Computed values

We ran DFT-r2SCAN on Ti$_{36}$In$_{18}$CN$_{17}$ (No. 164) (treated as non-magnetic) and found that its mass per unit volume is 6.50 g/cm^3, its cohesive energy (E$_{coh}$) is 5.37 eV/atom and its Fermi-level density of states is 0.541 per eV per atom.

We ran r²SCANh on Be$_{16}$Ge$_{15}$BiAs$_{32}$ (No. 81) and found that its mass per unit volume is 5.01 g/cm^3 and its signed distance to the hull of all other phases (positive above) is 25 meV atom⁻¹.

When chalcopyrite MgGeAs$_2$ is calculated with DFT-r2SCAN, the mass per unit volume is 4.16 g/cm^3, the signed distance to the hull of all other phases (positive above) is 7 meV atom⁻¹ and the cohesive energy (E$_{coh}$) is 3.19 eV/atom.

When Fe$_7$Sc(PO$_4$)$_8$ (No. 1) is calculated with r²SCAN+U, the mass per unit volume is 2.56 g/cm^3 and the signed distance to the hull of all other phases (positive above) is 47 meV atom⁻¹.

We ran DFT-r2SCAN on Ba5Ru2O10 (P63/mmc) and found that its mass per unit volume is 6.31 g/cm^3, its signed distance to the hull of all other phases (positive above) is 9 meV atom⁻¹ and its cohesive energy (E$_{coh}$) is 5.36 eV/atom.

When La$_3$Ni$_2$Si$_2$N$_3$ (No. 139) is calculated with DFT-r2SCAN, the mass per unit volume is 6.59 g/cm^3, the signed distance to the hull of all other phases (positive above) is -5 meV atom⁻¹, the cohesive energy (E$_{coh}$) is 5.75 eV/atom and the Fermi-level density of states is 0.37 per eV per atom.

When AuGe32Si31 (P-43m) is calculated with DFT-r2SCAN, the mass per unit volume is 4.11 g/cm^3, the signed distance to the hull of all other phases (positive above) is 39 meV atom⁻¹, the cohesive energy (E$_{coh}$) is 4.22 eV/atom and the Fermi-level density of states is 0.17 per eV per atom.

We ran DFT-r2SCAN on Sr$_3$CdS$_4$ (No. 215) and found that its mass per unit volume is 3.10 g/cm^3, its signed distance to the hull of all other phases (positive above) is 291 meV atom⁻¹ and its cohesive energy (E$_{coh}$) is 4.04 eV/atom.

Experimentally, RhPSe (P213) has a density of 7.26 g/cm³ (pyrite type, 298 K, ordered, X-ray density). We ran DFT-r2SCAN on RhPSe (P213) and found that its mass per unit volume is 7.15 g/cm^3, its signed distance to the hull of all other phases (positive above) is 20 meV atom⁻¹ and its cohesive energy (E$_{coh}$) is 4.52 eV/atom.

When Gd$_3$Ni$_7$B$_2$ (No. 194) is calculated with DFT-r2SCAN, the mass per unit volume is 9.44 g/cm^3, the signed distance to the hull of all other phases (positive above) is -14 meV atom⁻¹, the cohesive energy (E$_{coh}$) is 5.19 eV/atom and the Fermi-level density of states is 0.42 per eV per atom.

In experiments on MnGeO3 (orthopyroxene, Pbca), the density is 4.777 g/cm³ (calculated from lattice constants, X-ray diffraction). We ran r²SCAN+U on monoclinic MnGeO$_3$ and found that its mass per unit volume is 4.89 g/cm^3 and its signed distance to the hull of all other phases (positive above) is -11 meV atom⁻¹.

We ran DFT-r2SCAN on NbSe (No. 225) (treated as non-magnetic) and found that its mass per unit volume is 7.64 g/cm^3, its cohesive energy (E$_{coh}$) is 4.64 eV/atom and its Fermi-level density of states is 1.149 per eV per atom.

Measurements on Bi4Te2S (R-3m) find a density of 8.44 g/cm³ (joséite-B). We ran r²SCAN+D4 on joséite-B (Bi$_4$Te$_2$S) and found that its mass per unit volume is 8.06 g/cm^3, its signed distance to the hull of all other phases (positive above) is 7 meV atom⁻¹ and its Fermi-level density of states is 0.02 per eV per atom.

We ran DFT-r2SCAN on Ru$_5$Ir$_4$ (No. 139) and found that its mass per unit volume is 17.01 g/cm^3, its signed distance to the hull of all other phases (positive above) is 43 meV atom⁻¹, its cohesive energy (E$_{coh}$) is 6.67 eV/atom and its Fermi-level density of states is 0.87 per eV per atom.

We ran DFT-r2SCAN on Cu$_2$GeTeS$_2$ (No. 9) and found that its mass per unit volume is 5.20 g/cm^3, its signed distance to the hull of all other phases (positive above) is 22 meV atom⁻¹ and its cohesive energy (E$_{coh}$) is 3.60 eV/atom.

When Sc5Si3 (P63/mcm) is measured, the density is 3.3 g/cm³ (Mn5Si3 type). We ran r²SCAN+rVV10 on Sc$_5$Si$_3$ (No. 193) and found that its mass per unit volume is 3.29 g/cm^3, its signed distance to the hull of all other phases (positive above) is -90 meV atom⁻¹, its cohesive energy (E$_{coh}$) is 5.27 eV/atom and its Fermi-level density of states is 0.59 per eV per atom.